formula & space group & case & functional & result \\
\hline
In3GaO6 & R3 & - & HSE06@PBE & calculated maximum bandgap in the neighbourhood of the Fermi energy 2.598 eV; calculated E_gap (HOMO-LUMO) 2.598 eV \\
Ru3Rh & P-6m2 & under -0.5% of biaxial strain in the (0001) plane & DFT (PBEsol) & DOS near E_F (about ±0.4 eV) 0.935 states/eV per atom \\